formula; space group; case; theory; formation energy from the elements [eV atom⁻¹]
CuIn₂GeO₆; No. 4; -; DFT (r2SCAN); -1.6
Cd₂Ga₃P₃Se₂; No. 4; -; r2SCAN+rVV10; -0.6
MgSn2VO6; P-1; -; r2SCAN+U; -2.2
In2Sn2O5; C2/c; -; r2SCAN+rVV10; -1.7
NiAl3O6; P1; -; DFT (r2SCAN); -2.7
LuNiO2; I41/amd; -; r2SCAN+U; -2.4
AlCrGeSe5; P21/c; -; r2SCAN+rVV10; -0.7
V2MoO8; Pmmn; -; r2SCAN+rVV10; -2.3
HfZn₃; No. 74; -; DFT (r2SCAN); -0.2
Rb3SbTe4; R3c; -; r2SCAN+rVV10; -0.8
Pb₂TiO₃; No. 99; -; r2SCAN+U+rVV10; -2.0
lanthanum vanadate; No. 14; without spin polarization; r2SCANh; -3.3
Zr₂IrSn; No. 62; -; DFT (r2SCAN); -0.7
CrSi₂N₄; No. 227; -; DFT (r2SCAN); -0.8
Sr₃FeN₃; No. 14; -; DFT (r2SCAN); -0.7
tantalum trisulfide; No. 11; -; r2SCAN+rVV10; -1.0
In₂Ge₃Sb₂; No. 44; -; r2SCAN+rVV10; 0.0
GeIrF8; C2; -; r2SCAN+rVV10; -2.1
InSnBSe₅; No. 143; -; r2SCAN+rVV10; -0.4
LaCu₃O₂(CO₃); No. 160; -; r2SCAN+rVV10; -1.6
CoSc₂VN₄; No. 2; -; hybrid DFT (HSE06); -1.3
In₂SiS₅; No. 12; without spin polarization; r2SCAN+rVV10; -0.7
Rb₂Ni₂O₅; No. 5; -; r2SCAN+U; -0.9
La₂Pd₃Ge; No. 166; -; DFT (r2SCAN); -0.8